First-principles data

At the ωB97X-D3(BJ) level, the transition state of the gas-phase ligand exchange TaF5 + SiCl(CH3)3 → TaClF4 + SiF(CH3)3 (singlet path) shows a r_Ta–F (breaking bond) of 2.03 Å, a Ta-F Mayer bond order (breaking bond) of 0.54, a r_Si–Cl (breaking bond) of 2.59 Å, a Si-Cl Mayer bond order (breaking bond) of 0.41, a Ta···Cl separation in the nascent bond of 2.45 Å and a Ta–Cl Mayer bond order (forming bond) of 0.68. According to ωB97X-D3(BJ), the reaction of Ta(OH)3F2 with H2O to form Ta(OH)4F and HF in the gas phase has a first reactant's reacting Ta–F bond length of 1.92 Å, a Mayer bond order of the reacting Ta-F bond in the first reactant of 0.91, a Ta Hirshfeld charge (first reactant) of 0.92 e, a H–O interatomic distance for the bond undergoing reaction in the second reactant of 0.96 Å and a Mayer's bond order for the reacting hydrogen-oxygen bond in the second-listed reactant of 1.00.